Simulation summary

FePd2Ag [P4/mmm, #123]
functional: PBEsol+DMFT
largest screened d-shell local moment in the paramagnetic phase: 2.844 μB
largest instantaneous d-shell magnetic moment: 2.978 μB

RbCu2Cl2I [P21/m]
functional: GGA-PBEsol
volume: 26 Å³/atom

Cd3S2Se [Cc, #9]
functional: r2SCAN+rVV10
volume: 26 Å³/atom

TiAlB4 [P6/mmm, #191], 1 + 1 superlattice
functional: HSE
remark: doubtful: it includes the strain energy of another functional's geometry
E_form: -0.5 eV atom⁻¹

Ge2HfZrO6 [Pm, #6], 1 + 1 superlattice
functional: SevenNet-l3i5 (machine-learned potential)
isotropic shear modulus μ (Hill approximation): 35.48 GPa
modulus of elasticity (Hill average): 95.55 GPa
Poisson's ratio (Voigt–Reuss–Hill average): 0.346
polycrystalline longitudinal elastic wave velocity vl: 5.132 km/s
vt (polycrystal): 2.488 km/s
Debye temperature from elastic constants: 339.0 K

SnAt2, sheet, two layers, parallel, At over At
functional: LDA (VWN)
calculated bandgap: 1.3 eV

YLu [P-3m1, #164], 2 + 2 superlattice
functional: optB88-vdW
remark: doubtful: it includes the strain energy of another functional's geometry
E_form: 0.0 eV atom⁻¹

Y10BC [P2/m], 1 + 1 superlattice
functional: r²SCAN
density: 4.330 g/cm3
mean nearest-neighbor separation: 3.028 Å
unit cell dimension a: 6.437 Å
unit-cell parameter b: 3.574 Å
c-axis lattice parameter: 15.38 Å
β angle of the conventional unit cell: 98.73 deg

CrB-type VB
functional: r²SCAN
average DOS within approximately ±0.4 eV of the Fermi level: 0.305 states/eV per atom

TaNbGaC [Pc, #7], 2 + 2 superlattice
functional: PET-MAD-S 1.6 (machine-learned potential)
K0: 176 GPa

CrMoAs4 [P-6m2, #187], 1 + 1 superlattice
functional: TASK
spectral reflectance at 589 nm: 44.78 %
real part of the complex refractive index at 589 nm: 4.370
imaginary refractive index (589 nm): 1.679
real part of the complex refractive index at 193 nm: 1.519
imaginary refractive index (193 nm): 2.660

HfVS4 [P-3m1, #164]
functional: rVV10
net spin moment: 0.2 μ_B/atom

CsKRuI6 [F-43m], 1 + 1 superlattice
functional: r2SCAN-L
average DOS within approximately ±0.4 eV of the Fermi level: 0.700 states/eV per atom
spin polarization ratio near the Fermi energy: -59.73 %
largest atomic spin magnetic moment: 1.321 μB

Cs2MnCdBr6 [P-3m1, #164], 1 + 1 superlattice
functional: GGA-PBEsol
net spin moment: 0.5 μ_B/atom

Hf2SiGeO8 [P2/c, #13], 2 + 2 superlattice
functional: HSE
density: 7.324 g/cm3
mean nearest-neighbor separation: 1.747 Å
unit cell dimension a: 5.572 Å
unit-cell parameter b: 9.340 Å
c-axis lattice parameter: 5.575 Å
β angle of the conventional unit cell: 113.7 deg

LuBiO4 [C2/c]
functional: HSE
remark: doubtful: the cell may not be fully relaxed
mean nearest-neighbor separation: 2.059 Å
average distance d_avg from Lu to the 8 nearest atoms: 2.339 Å

RbKNb2O6 [Amm2], 1 + 1 superlattice
functional: SevenNet-l3i5 (machine-learned potential)
E_form: -2.4 eV atom⁻¹

Ag2ScAlO4 [P2/m, #10], 1 + 1 superlattice
functional: MACE-MPA-0 (machine-learned potential)
E_form: -2.2 eV atom⁻¹

DyCuOTe [P4/nmm]
functional: GGA-PBEsol
average DOS within approximately ±0.4 eV of the Fermi level: 1.341 states/eV per atom
spin polarization ratio near the Fermi energy: -89.58 %
largest atomic spin magnetic moment: 4.694 μB

PbCdSTe [R3m, #160]
functional: LDA
volume: 30 Å³/atom

NaAgCdSe2 [P3m1, #156]
functional: r²SCAN
remark: doubtful: the gap is so narrow that the bands may be inverted
electron effective mass m*: 0.10 mₑ

Pb3SnSe2S2 [Pmm2, #25], 1 + 1 superlattice
functional: PET-OMAD-S (machine-learned potential)
remark: doubtful
volume: 27 Å³/atom

CdHgTe2 [P3m1], 1 + 1 superlattice
functional: r²SCAN
isotropic shear modulus μ (Hill approximation): 13.47 GPa
modulus of elasticity (Hill average): 36.33 GPa
Poisson's ratio (Voigt–Reuss–Hill average): 0.349
polycrystalline longitudinal elastic wave velocity vl: 2.951 km/s
vt (polycrystal): 1.423 km/s
Debye temperature from elastic constants: 145.0 K

WFeCo4 [F-43m, #216]
functional: HSE
average DOS within approximately ±0.4 eV of the Fermi level: 0.425 states/eV per atom
spin polarization ratio near the Fermi energy: -13.54 %
largest atomic spin magnetic moment: 3.268 μB